| Crystal | Space group | System | Method | Remark | Result | expt. |
|---|---|---|---|---|---|---|
| rhombohedral La5As4Bi | R-3m, rhombohedral | - | PBEsol | - | enthalpy of formation -1.43 eV atom⁻¹ | - |
| tetragonal WMo2Cr intermetallic | P4mm, tetragonal | - | HLE17 | - | N(E) within ~0.2 eV of EF 0.614 states/eV per atom; mean carrier speed at the Fermi energy 3.761 10⁵ m/s | - |
| cubic Mn3Rh intermetallic | Pm-3m, cubic | (111)-oriented surface, thickness t = 8.2 Å | PET-OMat-S (machine-learned potential) | - | surface energy σ 2.15 J/m^2 | - |
| monoclinic ordered Hf0.5Ti0.5MoN2 | C2/m, monoclinic | - | PET-OMat-S (machine-learned potential) | without LO-TO splitting | highest phonon wavenumber at q = 0 (without LO–TO splitting) 570 cm^-1 | - |
| Sr3In11 | C2/m | La substituting for Sr (12-fold site), 1 in 6 | MACE-MPA-0 (machine-learned potential) | - | ΔE_sub -0.02 eV | - |
| trigonal BaMnP2S8 | P-3, trigonal | Ti-for-P substitution, 1-in-6 replacement | HSE06 | - | calculated gap between the highest occupied and lowest unoccupied levels 0.000 eV; net magnetic moment of the simulation cell (spin only) 8 Bohr magnetons; largest on-site spin moment 3.586 Bohr magnetons | - |
| hexagonal Mg2PdAl intermetallic | P6_3/mmc, hexagonal | - | PET-MAD-S 1.6 (machine-learned potential) | - | lowest ω_opt(Γ) (< 0 if imaginary) 93.98 cm^-1 | - |
| trigonal magnesium actinium rhenium oxide MgAcReO6 | P312, trigonal | neutral Re self-interstitial, 27-atom cell, chemical potentials of the pure elements | PBEsol | - | E_form 1.76 eV | - |
| monoclinic ordered In0.125Ga0.25Al0.625P | Pm, monoclinic | neutral antisite Al on the Ga sublattice (site 1 of 2), 32-atom cell, chemical potentials of the pure elements | WC | doubtful: it includes the strain energy of another functional's geometry | E_form -0.43 eV | - |
| (101) tetragonal terbium copper antimonide TbCuSb2 surface | P4/nmm, tetragonal | thickness t = 7.8 Å | PBEsol | - | total magnetic moment per atom 1.46 Bohr magnetons per atom | - |
| tantalum tungsten molybdenum sulfide Ta2WMo2S10 | - | isolated sheet | HISS | - | calculated width of the largest electronic gap close to EF 1.297 eV; calculated gap between the highest occupied and lowest unoccupied levels 0.000 eV | - |
| (100) orthorhombic ordered Hg0.5Zn0.5Se surface | Pna2_1, orthorhombic | thickness t = 7.2 Å | r2SCAN | - | ionisation energy 5.77 eV | - |
| BaPtBiO6 | P312 | neutral Cu interstitial, 27-atom cell, from the pure elements | WC | doubtful: it includes the strain energy of another functional's geometry | E_form -1.75 eV | - |
| orthorhombic Ag2HgSiS4 | Pmn2_1, orthorhombic | Zn-for-Hg substitution, 1-in-4 replacement | r2SCAN | - | ΔE_sub -1.35 eV | - |
| monoclinic potassium tantalum oxide KTaO3 | C2/m, monoclinic | Zr-for-Ta substitution, 1-in-6 replacement | HSE06 | - | calculated width of the largest electronic gap close to EF 2.865 eV; calculated gap between the highest occupied and lowest unoccupied levels 2.694 eV; net magnetic moment of the simulation cell (spin only) 1 Bohr magnetons; largest on-site spin moment 0.545 Bohr magnetons | undoped KTaO3 (perovskite, cubic, Pm-3m): band gap 3.65 eV (77 K, second of two analyses, Faraday effect) |
| monoclinic Sc2Ga2GeO8 | C2/m, monoclinic | neutral vacancy on the O sublattice (next to 2 Ga and 1 Ge), 26-atom host supercell | r2SCAN | - | calculated width of the largest electronic gap close to EF 1.777 eV; calculated gap between the highest occupied and lowest unoccupied levels 1.777 eV | - |
| LiMgBN2 | I-4m2 | (100) surface, 11.3 Å film | rMS-RPBEl | - | electron affinity (EA) 1.71 eV | - |
| orthorhombic MgScNi intermetallic | Cmcm, orthorhombic | (001)-oriented surface, thickness t = 3.8 Å | r2SCAN | - | N(E) within ~0.2 eV of EF 0.841 states/eV per atom | - |
| tetragonal ordered KCaP0.5As0.5 | P4mm, tetragonal | Si-for-As substitution, 1-in-4 replacement | WC | - | net magnetic moment of the simulation cell (spin only) 1 Bohr magnetons; largest on-site spin moment 0.596 Bohr magnetons | - |
| CaY2Pd | P4/mmm | neutral Ca vacancy, 32-atom cell | r²SCAN+rVV10 | - | N(E) within ~0.4 eV of EF 0.964 states/eV per atom | - |
| In2S2Te | I41md | Sb substituting for S, 1 in 12 | DSH | - | calculated width of the largest electronic gap close to EF 1.380 eV; calculated gap between the highest occupied and lowest unoccupied levels 0.000 eV; net magnetic moment of the simulation cell (spin only) 1 Bohr magnetons; largest on-site spin moment 0.259 Bohr magnetons | - |
| orthorhombic GeSi11 | C222, orthorhombic | neutral vacancy on the Si sublattice (site 3 of 5), 24-atom host supercell | r2SCAN | - | average outward movement of the atoms coordinating the defect site -0.019 angstrom; greatest distance moved by any host atom 0.097 angstrom | - |
| WIr2Ga intermetallic | - | thin film exposing the (110) face, around 10 angstroms thick, outermost gallium swapped out for indium | PBEsol | - | average nearest-neighbor distance 2.605 angstrom; out-of-plane distance between the outermost atoms 9.380 angstrom; separation between a replacement atom and the closest atom in the rest of the thin film 2.793 angstrom | - |
| Cu2CdSnSe3Te | Cm | - | HSE06 | - | calculated gap between the highest occupied and lowest unoccupied levels 0.576 eV | - |